crystal, space group, system, theory, result
RuPS(001) surface, "P21/c, monoclinic", film 5.4 angstroms in thickness, PBEsol, nearest-neighbor distance averaged over all atoms 2.198 Å; film thickness measured between the outermost atomic centers 3.544 Å; shortest interatomic contact 2.180 Å
PbSnS2, P21/c, "sheet, 2 layers", r2SCAN+rVV10, nearest-neighbor distance averaged over all atoms 2.623 Å; thickness d from the bottommost to the topmost atom 8.687 Å; avg. interlayer spacing 5.731 Å
Y2Sc2Ge2N(100) surface, "I4/mmm, tetragonal", film 8.5 angstroms in thickness, r2SCAN, nearest-neighbor distance averaged over all atoms 2.458 Å; film thickness measured between the outermost atomic centers 6.781 Å; shortest interatomic contact 2.148 Å
Pd4Ag(001) surface, "Immm, orthorhombic", film 13.8 angstroms in thickness, r2SCAN, nearest-neighbor distance averaged over all atoms 2.720 Å; film thickness measured between the outermost atomic centers 12.38 Å; shortest interatomic contact 2.696 Å
Y4HfN5(110) surface, "I4/m, tetragonal", film 10.7 angstroms in thickness, r2SCAN, nearest-neighbor distance averaged over all atoms 2.270 Å; film thickness measured between the outermost atomic centers 9.459 Å; shortest interatomic contact 2.105 Å
PtGaGe(110) surface, "F-43m, cubic", film 10.5 angstroms in thickness, r2SCAN, nearest-neighbor distance averaged over all atoms 2.548 Å; film thickness measured between the outermost atomic centers 8.639 Å; shortest interatomic contact 2.500 Å
PdIn2, I4/mcm, "(100) surface, 9.8 Å film", r2SCAN, nearest-neighbor distance averaged over all atoms 2.753 Å; film thickness measured between the outermost atomic centers 8.584 Å; shortest interatomic contact 2.744 Å
FrZnAs(11-20) surface, "P-6m2, hexagonal", film 10.6 angstroms in thickness, HSE06, nearest-neighbor distance averaged over all atoms 2.798 Å; film thickness measured between the outermost atomic centers 9.925 Å; shortest interatomic contact 2.312 Å